Simulation summary

## the reaction RuHCl(CO)3* → RuCl(CO)3* + H* on Ru(0001)
harmonic transition-state theory on optB88-vdW//rev-vdW-DF2 results
remark: the same calculation in rev-vdW-DF2 missed its lab check on barriers; a ligand is bound by another atom than usual
log10(k<sub>f</sub>/s⁻¹) at 200 °C: 11.4
log10(k<sub>f</sub>/s⁻¹) at 300 °C: 11.9
log10(k<sub>f</sub>/s⁻¹) at 400 °C: 12.3

## decomposition of the BN adsorbate to B and N adatoms on rhodium (211)
harmonic transition-state theory on optB88-vdW//rev-vdW-DF2 results
remark: the same calculation in rev-vdW-DF2 missed its lab check on barriers
log10(k<sub>f</sub>/s⁻¹) at 200 °C: -0.7
log10(k<sub>f</sub>/s⁻¹) at 300 °C: 1.7
log10(k<sub>f</sub>/s⁻¹) at 400 °C: 3.3
log₁₀(k_−1/s⁻¹), reverse step, per site with θ = 1 for each reacting adsorbate, T = 300 °C: 2.8

## the reaction CH3CH2C(O)CHCHCHCH* → CH3CH2C(O)CHCHCCH* + H* on Mo(110)
harmonic transition-state theory on r2SCAN+rVV10//rev-vdW-DF2 results
remark: the same calculation in rev-vdW-DF2 missed its lab check on barriers
log10(k<sub>f</sub>/s⁻¹) at 200 °C: 10.2
log10(k<sub>f</sub>/s⁻¹) at 300 °C: 10.7
log10(k<sub>f</sub>/s⁻¹) at 400 °C: 11.1
log₁₀(k_−1/s⁻¹), reverse step, per site with θ = 1 for each reacting adsorbate, T = 300 °C: 3.6

## CH<sub>3</sub>C(CH<sub>2</sub>)(CH<sub>3</sub>)N_ad → CH<sub>3</sub>C(CH<sub>2</sub>)CH<sub>3</sub>_ad + N_ad on TaN(10-11) (ε phase, N termination)
harmonic transition-state theory on optB88-vdW//rev-vdW-DF2 results
remark: the same calculation in rev-vdW-DF2 missed its lab check on barriers
log10(k<sub>f</sub>/s⁻¹) at 200 °C: 6.7
log10(k<sub>f</sub>/s⁻¹) at 300 °C: 7.9
log10(k<sub>f</sub>/s⁻¹) at 400 °C: 8.7
log₁₀(k_−1/s⁻¹), reverse step, per site with θ = 1 for each reacting adsorbate, T = 300 °C: 4.2

## reaction Ir(hfac)* → Ir* + hfac* on Ir(211), hfac: hexafluoroacetylacetonate
harmonic transition-state theory on r2SCAN+rVV10//rev-vdW-DF2 results
remark: the same calculation in rev-vdW-DF2 missed its lab check on barriers; the barrier may be too low, as DFT didn't follow the whole path
log10(k<sub>f</sub>/s⁻¹) at 200 °C: 4.3
log10(k<sub>f</sub>/s⁻¹) at 300 °C: 5.9
log10(k<sub>f</sub>/s⁻¹) at 400 °C: 6.9
log₁₀(k_−1/s⁻¹), reverse step, per site with θ = 1 for each reacting adsorbate, T = 300 °C: 6.3

## reaction Ti(NH2)(Cp)* → Ti(Cp)* + NH2* on N/Ti-terminated TiN(100)
harmonic transition-state theory on RPBE//rev-vdW-DF2 results
log10(k<sub>f</sub>/s⁻¹) at 200 °C: -3.2
log10(k<sub>f</sub>/s⁻¹) at 300 °C: -0.3
log10(k<sub>f</sub>/s⁻¹) at 400 °C: 1.7
log₁₀(k_−1/s⁻¹), reverse step, per site with θ = 1 for each reacting adsorbate, T = 300 °C: 8.8

## formation of adsorbed 1,3-cyclohexadiene and H* from cyclo[CH<sub>2</sub>CH<sub>2</sub>CH<sub>2</sub>CHCHCH]* on W(110), chd: 1,3-cyclohexadiene
harmonic transition-state theory on r2SCAN+rVV10//rev-vdW-DF2 results
remark: the same calculation in rev-vdW-DF2 missed its lab check on barriers
log10(k<sub>f</sub>/s⁻¹) at 200 °C: 11.1
log10(k<sub>f</sub>/s⁻¹) at 300 °C: 11.5
log10(k<sub>f</sub>/s⁻¹) at 400 °C: 11.7
log₁₀(k_−1/s⁻¹), reverse step, per site with θ = 1 for each reacting adsorbate, T = 300 °C: 5.0

## the reaction TiCpCl2* → TiCpCl* + Cl* on Al-terminated Al3Ti(110)
harmonic transition-state theory on RPBE//rev-vdW-DF2 results
log10(k<sub>f</sub>/s⁻¹) at 200 °C: 10.3
log10(k<sub>f</sub>/s⁻¹) at 300 °C: 10.7
log10(k<sub>f</sub>/s⁻¹) at 400 °C: 11.1
log₁₀(k_−1/s⁻¹), reverse step, per site with θ = 1 for each reacting adsorbate, T = 300 °C: 11.3

## the reaction NH2* + O* → NH* + OH* on Si-terminated hexagonal MoSi2(10-11)
harmonic transition-state theory on rev-vdW-DF2 results
remark: this method missed its lab check on barriers
base-10 logarithm of the per-site forward rate constant in s⁻¹ at 200 °C and unit coverages: 2.5
base-10 logarithm of the per-site forward rate constant in s⁻¹ at 300 °C and unit coverages: 4.5
base-10 logarithm of the per-site forward rate constant in s⁻¹ at 400 °C and unit coverages: 5.9
log₁₀(k_−1/s⁻¹), reverse step, per site with θ = 1 for each reacting adsorbate, T = 300 °C: 8.0

## reaction C2H4* → 2 CH2* on Al-terminated θ-CuAl2(001)
harmonic transition-state theory on rev-vdW-DF2 results
remark: this method missed its lab check on barriers; the surface itself rearranges
log10(k<sub>f</sub>/s⁻¹) at 200 °C: -4.4
log10(k<sub>f</sub>/s⁻¹) at 300 °C: -1.3
log10(k<sub>f</sub>/s⁻¹) at 400 °C: 0.9
log₁₀(k_−1/s⁻¹), reverse step, per site with θ = 1 for each reacting adsorbate, T = 300 °C: -7.7
reactive sticking coefficient at 300 °C (log10): -7.9

## surface step cyclo[CH(SiI<sub>2</sub>)CHCHCHCH]* → (Cp)* + SiI<sub>2</sub>* on the Si-terminated C54-TiSi<sub>2</sub>(111) surface
harmonic transition-state theory on r2SCAN+rVV10//rev-vdW-DF2 results
remark: the same calculation in rev-vdW-DF2 missed its lab check on barriers
log10(k<sub>f</sub>/s⁻¹) at 200 °C: 8.3
log10(k<sub>f</sub>/s⁻¹) at 300 °C: 9.0
log10(k<sub>f</sub>/s⁻¹) at 400 °C: 9.6

## SiHOCH<sub>3</sub>(ads) → SiOCH<sub>3</sub>(ads) + H(ads) on Si-terminated NbSi<sub>2</sub>(10-12)
harmonic transition-state theory on r2SCAN+rVV10//rev-vdW-DF2 results
remark: the same calculation in rev-vdW-DF2 missed its lab check on barriers; the surface itself rearranges
log10(k<sub>f</sub>/s⁻¹) at 200 °C: 13.0
log10(k<sub>f</sub>/s⁻¹) at 300 °C: 13.1
log10(k<sub>f</sub>/s⁻¹) at 400 °C: 13.1

## the reaction CH3C(N)NH* → CH3C(N)N* + H* on Al/Co-terminated CoAl(110)
harmonic transition-state theory on rev-vdW-DF2 results
remark: this method missed its lab check on barriers
log10(k<sub>f</sub>/s⁻¹) at 200 °C: 5.0
log10(k<sub>f</sub>/s⁻¹) at 300 °C: 6.5
log10(k<sub>f</sub>/s⁻¹) at 400 °C: 7.5
log₁₀(k_−1/s⁻¹), reverse step, per site with θ = 1 for each reacting adsorbate, T = 300 °C: 2.5

## elementary step CH<sub>3</sub>N(CH<sub>2</sub>)CH<sub>2</sub>CN(CH<sub>3</sub>)CH<sub>3</sub>* + * → CH<sub>3</sub>N(CH)CH<sub>2</sub>CN(CH<sub>3</sub>)CH<sub>3</sub>* + H* on Ni(111)
harmonic transition-state theory on r2SCAN+rVV10//rev-vdW-DF2 results
remark: the same calculation in rev-vdW-DF2 missed its lab check on barriers
log10(k<sub>f</sub>/s⁻¹) at 200 °C: 8.8
log10(k<sub>f</sub>/s⁻¹) at 300 °C: 9.5
log10(k<sub>f</sub>/s⁻¹) at 400 °C: 10.1
log₁₀(k_−1/s⁻¹), reverse step, per site with θ = 1 for each reacting adsorbate, T = 300 °C: 8.9

## MoO<sub>2</sub>(NH)Br* → MoO<sub>2</sub>(NH)* + Br* on the Mo/N-terminated β-Mo<sub>2</sub>N(001) surface
harmonic transition-state theory on rev-vdW-DF2 results
remark: this method missed its lab check on barriers; the program warned about an electronic state
log10(k<sub>f</sub>/s⁻¹) at 200 °C: 11.9
log10(k<sub>f</sub>/s⁻¹) at 300 °C: 12.1
log10(k<sub>f</sub>/s⁻¹) at 400 °C: 12.2
log₁₀(k_−1/s⁻¹), reverse step, per site with θ = 1 for each reacting adsorbate, T = 300 °C: 10.5